Calculations on the Mo + Os system (two neutral atoms in free space) (lowest-energy state found, with respect to the isolated atoms) with scalar-relativistic ωB97M-V (remark: not checked against measurements) yield an interaction energy (0.35 Å apart) of 10659.2 eV, an interaction energy (0.4 Å apart) of 7308.6 eV, an interaction energy (0.45 Å apart) of 5097.7 eV, an interaction energy (0.5 Å apart) of 3596.3 eV, an interaction energy (0.6 Å apart) of 1923.5 eV and an interaction energy (0.7 Å apart) of 1103.0 eV. Calculations on F on O's site in α-Al2O3 in R-3c (charge +1) with HSE06 yield a distance from F to Al (the 2 nearest Al) of 1.94 Å, a stretching force constant between F and Al (the 2 nearest Al) of 1.3 eV/Å², a distance from F to Al (the 3rd to 4th nearest Al) of 2.18 Å and a stretching force constant between F and Al (the 3rd to 4th nearest Al) of -1.7 eV/Å². Calculations on an O atom (in C5H13O2Si; bonded to C and Si, and to 2 Mo of the surface) of reacted Si(nPr)(OMe)3 (split into C5H13O2Si (on Mo) and CH3O (on Mo)) on clean Mo(110) (surface concentration Γ = 0.65 nm⁻²) with PBEsol ΔSCF on r2SCAN+rVV10 geometries (remark: its lab check passed, but had no case like this; other products may be lower) yield a core-level O 1s binding energy (from the Fermi level, calibrated to one measured line) of 532.93 eV. With RPBE//r2SCAN+rVV10, we obtain for a full inhibitor layer of chlorotrimethylsilane (bound by SiMe3Cl → SiC3H8Cl* + ½ H2) on bare Ru(0001) (1.57 nm² cell, 1.9 molecules per nm²) (remark: r2SCAN+rVV10 missed its lab check on layers' densities and losses; a denser layer of further products may form; a molecule has in effect broken; another form might fill its gaps) a mean reaction energy per molecule of 0.70 eV. Calculations on an intermediate of the gas-phase ligand exchange Ir(acac)(CO)2 + Si2H6 → IrH(CO)2 + CH3C(O)CHC(CH3)OSiH2SiH3 (singlet, whose only reacting bonds are the old Ir-O and the new Ir-H; acac: acetylacetonate) with r2SCAN-D4//ωB97X-D3(BJ) (remark: not checked against measurements) yield an enthalpy at 298 K relative to the separated reactants of -39.8 kJ/mol. Calculations on paired La_Hf and V_O at the 180° DW on (010) in o-Hf$_{0.5}$Zr$_{0.5}$O$_2$ (Pca2_1) (Pbca-type DW (tetragonal-mode reversal, no polar-layer shift), alternating (001) cation planes, charge state +1, complex at (0, 0, 0) and (0.25, -0.25, -0.25) of the nonpolar parent, 3-coordinate O site, 53 Å² of DW per complex, DW migration with O crossing the cation plane) with HSE06 on r2SCAN+rVV10 geometries (remark: not checked against measurements) yield a barrier for the same area of wall without the defect of 0.849 eV. Calculations on SiH* dissociation into H* and Si* on CO-covered Rh(111) (CO coverage 7.9 nm⁻²) (simulation cell of 1.01 nm² in the surface plane) with rev-vdW-DF2 (remark: this method missed its lab check on clean surfaces' barriers; the barrier may be too high, as the path starts above the reactants' lowest state; the clean surface's value is doubtful) yield an energy of the transition state less that on the clean surface, both relative to the gas of 0.38 eV. With ωB97M-V//ωB97X-D3(BJ), we obtain for the gas-phase dissociation RuCp(CO)2⁺ → RuCp(CO) + CO⁺ (remark: not checked against measurements) a dissociation energy at 0 K of 9.56 eV. Calculations on the polar Pca2₁ phase of ZrO$_2$ with 6.25 cat.% Gd and compensating vacancies on 1.56% of O sites (biaxially strained (-1%) (001) film, single Zr$_{30}$Gd$_2$O$_{63}$ SQS, coherent polarization reversal by exchange of the polar and nonpolar spacer layers) with PBEsol (remark: not checked against measurements) yield a switching barrier of 23.1 meV per formula unit, an energy of the reversed state relative to the start, with the dopants left in place of 10.6 meV per formula unit and a spontaneous polarization (half the charge switched along c) of 50.7 μC/cm². With DD-PBE0 on HSE06 geometries, we obtain for interstitial Ru in monoclinic HfO2 in P21/c (charge +2, spin 1, about Ci symmetry, nucleus: Hf with 7 O at 2.03 to 2.23 Å, 3.8 Å from the atom with the most spin, mean of 2 alike) (remark: the ground state is unsure) a net spin on the atom (in its Voronoi cell) of 0.004 electrons. With LAK on r2SCAN geometries, we obtain for an H atom (neighbours Ga at 1.59 Å (which has 3 O), In at 2.25 Å (4 O); nearest O at 2.66 and 2.77 Å) at an O vacancy holding one H (charge 0; as H on metal; the missing O was bonded to 2 In and 1 Ga; nearest metals Ga at 1.6 Å, In at 2.3 Å, In at 3.2 Å, Ga at 3.3 Å and In at 3.6 Å) in low-density amorphous InGaZnO$_4$ (4.75 g/cm³) (remark: not checked against measurements; a learned potential made the glass; this form is never the stable one in HSE06) an isotropic ¹H hyperfine coupling of 6.6 MHz, a principal ¹H hyperfine value (smallest in size) of 5.3 MHz, a principal ¹H hyperfine value (middle in size) of 6.1 MHz and a principal ¹H hyperfine value (largest in size) of 8.4 MHz. With optB88-vdW//r2SCAN+rVV10, we obtain for (cyclopentadienyl)tris(dimethylamido)hafnium adsorbed on a full inhibitor layer of benzotriazole (bound by benzotriazole + NH2* → C6H4N3* + NH3; 3.4 per nm²) on amorphous Si$_3$N$_4$, surface groups: 4.3 NH$_2$/nm² + 4.3 NH/nm² (lateral cell area: 1.16 nm²) (remark: not checked against measurements; one patch of a glass that a learned potential made; the slab has a lower form) a molecular adsorption energy (negative if bound) of -1.01 eV.